DFT results

a-HfO2/a-InGaZn4O7 interface with a nearby oxygen vacancy (6.6 Å into the amorphous InGaZn4O7 from interface 2, at a site bonded to 1 Ga + 1 In + 2 Zn) was studied in HSE06 (remark: one site in one model; one charge is only metastable; the glass itself may hold the carrier; a lower structure may be missing; this method missed its lab check; includes rebonding), where its vertical CTL (+1 → +2) referenced to the VBM of a-InGaZn4O7 equals 0.87 eV, its ionic relaxation energy in charge state +2 after a vertical transition from charge state +1 equals 2.27 eV and its ΔQ = (Σ m_i ΔR_i²)^½ between charge states +2 and +1 equals 16.4 amu^½ Å.
Within HSE06, interstitial O near the a-Al2O3/a-InGaZn4O7 interface (0.3 Å into the amorphous Al2O3 from interface 2, bonded to 1 Al + 1 O at charge 0, bonded to 2 Al + 1 Ga at charge -2) (remark: one site in one model; a metastable level; not converged with the cell's size; this method missed its lab check) is found to have a vertical CTL (-1 → -2) referenced to the VBM of a-InGaZn4O7 of 3.23 eV, an ionic relaxation energy in charge state -2 after a vertical transition from charge state -1 of 1.78 eV and a ΔQ = (Σ m_i ΔR_i²)^½ between charge states -1 and -2 of 3.7 amu^½ Å.